- MgO (#225), cleavage on the (111) plane, cut with steps, periodic cell with sides 5.93 and 5.93 Å and included angle 60°: r²SCAN (remark: not checked against measurements; may depend on the slab's thickness) Griffith work of fracture after relaxation (both fracture surfaces together, lowest-energy structure identified by r2SCAN) 5.17 J m-2
- ZnTe (#216), cleavage on the (100) plane, 6.12 Å × 6.12 Å simulation cell, separated along a stepped cut: r²SCAN (remark: not checked against measurements; the clean faces are a reconstruction, which may need heat to form; may depend on the slab's thickness) Griffith work of fracture after relaxation (both fracture surfaces together, lowest-energy structure identified by r2SCAN) 0.912 J m-2
- Rh (#225), cleavage through a sheet of S on Rh sites in the (111) plane, S coverage 4.0 atoms nm⁻² or 1 per 4 primitive 1×1 cells, no net cell charge, cleavage through a 2.19 Å interlayer gap: r²SCAN+rVV10 on r²SCAN geometries (remark: not checked against measurements; r2SCAN probably overstates the clean faces' magnetism) ideal work of separation to form two relaxed surfaces 4.20 J m-2
- CdSe (#216), cleavage on the (100) plane, cleavage between adjacent Se and Cd planes spaced 1.53 Å apart: HSE06 on r²SCAN geometries (remark: not checked against measurements; may depend on the slab's thickness) relaxed work of separation W_sep in the 1×1 surface cell (both surfaces combined) 2.82 J m-2
- SiO₂ (#92), cleavage on the (001) plane, α-cristobalite structure, cut between atomic planes 0.79 Å apart, with O outermost on both sides, reconstructed in a cell of 4.97 × 9.94 Å: HSE06 on r²SCAN geometries (remark: not checked against measurements; may depend on the slab's thickness; the slab may have begun to change phase, so it may depend on the thickness) Griffith work of fracture after relaxation (both fracture surfaces together, lowest-energy structure identified by r2SCAN) 1.552 J m-2
- MoSe2 (P63/mmc), cleavage on the (0001) plane, 2H polytype, cut between atomic planes 3.24 Å apart, with Se outermost on both sides: optB88-vdW on rescaled r²SCAN+rVV10 geometries (remark: not checked against measurements) relaxed work of separation W_sep in the 1×1 surface cell (both surfaces combined) 0.367 J m-2, sum of the unrelaxed surface energies of the two cleavage faces (γ1 + γ2) 0.367 J m-2, critical cleavage stress σc (rigid blocks, estimated at the separation where the r2SCAN+rVV10 stress peaks) 1.56 GPa
- Mo (#229), cleavage through a sheet of Ca on Mo sites in the (100) plane, Ca coverage 2.52 atoms nm⁻² or 1 per 4 primitive 1×1 cells, no net cell charge, cleavage through a 1.58 Å interlayer gap: PBEsol on rescaled r²SCAN geometries (remark: not checked against measurements; may be of another magnetic state) ideal work of separation to form two relaxed surfaces 5.23 J m-2
- TaN (#187), cleavage on the (01-12) plane, WC-type, cleaved between atomic layers 0.42 Å apart to give N- and Ta-terminated surfaces: RPBE on rescaled r²SCAN geometries (remark: not checked against measurements) relaxed work of separation W_sep in the 1×1 surface cell (both surfaces combined) 5.42 J m-2, sum of the unrelaxed surface energies of the two cleavage faces (γ1 + γ2) 7.37 J m-2, maximum traction under rigid separation (estimated at the r2SCAN peak-traction opening) 62.5 GPa
- SiC (#186), cleavage on the (10-10) plane, 6H polytype, a cut that shares one atomic plane's atoms between the two sides, with Si and C outermost on both sides: r²SCAN (remark: not checked against measurements; may depend on the slab's thickness) relaxed work of separation W_sep in the 1×1 surface cell (both surfaces combined) 6.82 J m-2
- AuSn (P63/mmc), cleavage on the (0001) plane, NiAs-type structure, cut between atomic planes 1.40 Å apart, with Sn outermost on one side and Au on the other: r²SCAN (remark: not checked against measurements; the clean faces are a reconstruction, which may need heat to form) relaxed work of separation W_sep in the 1×1 surface cell (both surfaces combined) 1.245 J m-2
- IrSi (#62), cleavage on the (001) plane, MnP-type structure, axes b < a < c, with a stepped cut in a cell of 5.54 × 6.50 Å: r²SCAN (remark: not checked against measurements; r2SCAN probably overstates the clean faces' magnetism) Griffith work of fracture after relaxation (both fracture surfaces together, lowest-energy structure identified by r2SCAN) 4.31 J m-2